Calculated properties

Crystal & Case & Theory & Remark & Vacuum-level shift ΔE$_{vac}$ from the unmodified surface, with the slab-interior potential as reference [eV] \\
\hline
HCl/α-MoO$_3$(010) adsorption system (10.8 molecules nm⁻², initially clean surface) & 1.29 nm^2 surface supercell & r2SCAN+rVV10 & a rebuilt layer, which a real surface needn't reach; the slab may be too thin & -0.58 \\